[PBEsol] hexagonal BaCuSn (P-6m2), lattice fixed to that of BaAuSn (remark: doubtful: it relaxed to a cell whose proportions differ from the given one's by over 8%): density of states within about 0.2 eV of the Fermi level = 0.561 states/eV per atom, mean Fermi velocity = 4.254 10⁵ m/s, Drude plasma energy (mean over directions) = 3.248 eV, Drude plasma energy (in the basal plane) = 2.772 eV, Drude plasma energy (along c) = 4.036 eV, resistivity times mean free path, ρλ (mean over directions) = 24.80 10⁻¹⁶ Ω m²
[PBEsol] orthorhombic YPd (Cmcm): density of states within about 0.2 eV of the Fermi level = 0.658 states/eV per atom